Calculated properties

We ran r2SCAN meta-GGA on beryllium diffusion by exchange with a vacancy in AuAl2 [Fm-3m, #225] (on Al's site, paired with a vacancy of Al, rich limits set by the pure elements or spontaneous vacancies, ignoring other compounds) (remark: this method missed its lab check; diffusion in real samples may be far faster) and found that its diffusion activation energy at the equilibrium vacancy concentration under Au-rich conditions is 2.28 eV and its diffusion activation energy at the equilibrium vacancy concentration under Al-rich conditions is 3.01 eV.

When zinc replacing aluminum in Ga7AlAs8 [F-43m, #216] (an ordered alloy) is calculated with r2SCAN meta-GGA, the net atomic charge of Zn from Bader analysis, defect charge state -1 is 0.58 e.